First-principles data

## CrFeV [P4/nmm], (100) surface, 7.1 Å thin film
GGA-PBEsol results
remark: doubtful
surface energy: 3.4 J/m2